When LuHgOS (space group Cmme) is calculated with DFT-HSE06, the formation energy is -1.74 eV/atom.
We ran DFT-PBEsol on triclinic Ti₂Sn₂Te₃SSe₄ (space group P1) and found that its formation energy is -0.41 eV/atom.